crystal	symmetry	case	functional	remark	highest optical phonon frequency at Γ [cm⁻¹]
Lu₂Ti₂O₇	C2/m, monoclinic	+3% uniaxial strain along [001], other dimensions held	PBEsol	without LO-TO splitting	813
ordered Zr₀.₅Ti₁.₅N	Amm2, orthorhombic	-	PBEsol	without LO-TO splitting	621
Cd₃In	Pm3̄m, cubic	-	PBEsol	without LO-TO splitting	122
ordered GaAs₀.₂₅Sb₀.₇₅	Amm2, orthorhombic	-	r2SCAN	without LO-TO splitting	233